Zr2VMo3N6 (space group P312) was studied in r²SCAN+SOC, where its electronic density of states near the Fermi level (within about 0.4 eV) equals 0.350 states/eV per atom.

Within r²SCAN+SOC, CuHf2Ru (space group Fm-3m, #225) is found to have a mean atomic volume of 16.9 Å^3/atom.

ordered InP0.4As0.6 (space group I-4m2, #119) was studied in GGA-PBEsol, where its frequency of the lowest Γ-point optical mode (negative values denote imaginary frequencies) equals 43.20 cm-1.

Within PBEsol+D3(BJ), Au3Bi2H3La3Sb (space group R3, #146) is found to have a m_h* (harmonic average over directions) of 0.141 m_e.

Mo2NiPt (space group P4/mmm, #123) was studied in PET-OMat-S (machine-learned potential), where its mean atomic volume equals 14.3 Å^3/atom.

LaAuInGa2 (space group C2) was studied in GGA-PBEsol, where its electronic density of states near the Fermi level (within about 0.4 eV) equals 0.316 states/eV per atom.

AgCd3In4Sr4 (space group Pm, #6) was studied in SevenNet-0 (machine-learned potential), where its G_H equals 11.04 GPa, its aggregate Young's modulus Y (VRH) equals 29.82 GPa, its highest zone-center phonon frequency of the computed cell equals 110.8 cm-1, its mixing energy relative to SrAgIn and SrCdIn in the Imm2 structure equals -3.528 meV atom⁻¹, its ν_H equals 0.350 and its longitudinal sound velocity v_l (polycrystalline) equals 2.854 km/s.

Within MACE-MPA-0 (machine-learned potential), Sr2Ir2AlSi (space group P4mm) (-4.5% biaxial strain in the (001) plane, other dimensions held) is found to have a frequency of the lowest Γ-point optical mode (negative values denote imaginary frequencies) of 96.61 cm-1.

Within r²SCAN, BInNP (space group R3m, #160) (under 10 GPa pressure) is found to have a computed bandgap of 0.44 eV.

BaAgBr3 (space group C2/m) was studied in GGA-PBEsol, where its ε_∞ (isotropic average) equals 3.935 and its long-wavelength refractive index n_∞ averaged over polarisation directions equals 1.984.

Within GGA-PBEsol, Na2AlInH8 (space group Amm2) is found to have an ε_∞ (isotropic average) of 3.191 and a long-wavelength refractive index n_∞ averaged over polarisation directions of 1.786.

Within r²SCAN, Hg3SeTe2 (space group P3m1, #156) (in the unit cell of Cd3SeTe2) is found to have a mean distance to the closest neighbouring atom of 2.749 angstrom and an average Hg-site bond length (4 nearest neighbors) of 2.781 angstrom.

Within r²SCAN, Mg5ZnO6 (space group P4/mmm) (at 3 GPa) is found to have a mean atomic volume of 9.2 Å^3/atom.

Within r²SCAN, D022 VNi3 (space group I4/mmm) (-0.75% biaxial strain in the (001) plane) is found to have a frequency of the lowest Γ-point optical mode (negative values denote imaginary frequencies) of 215.7 cm-1.

CaO2Zn (space group I4_1/amd, #141) was studied in rigid-ion Morse (force field) (remark: without LO-TO splitting), where its highest optical phonon frequency at Γ equals 609 cm-1.

K2O4PTl (space group I-42m, #121) was studied in AM05, where its electron band mass equals 0.99 m_e.